HfNb₂Re (015) surface (space group Immm); r2SCAN; work function 3.90 eV
InAsSe3 (space group Cmc21), interstitial Cl; the study of a defect in DD-RSH-CAM (with r2SCAN+rVV10's lattice and size correction); defect's donor level by DD-RSH-CAM, below the conduction-band bottom 0.35 eV; defect's acceptor level by DD-RSH-CAM, above the valence-band top 0.84 eV; defect's deepest level by DD-RSH-CAM, from the nearer band edge 0.54 eV